Q: What does mBEEF give for Sc4In3N7 (I4/mmm) (at 3 GPa)?
A: The onset of strong absorption (10 per μm) is 3.035 eV, the reflectance at 589 nm is 27.59 %, the refractive index at 589 nm is 3.200, the extinction coefficient at 589 nm is 0.191, the refractive index at 193 nm is 2.345 and the extinction coefficient at 193 nm is 1.609.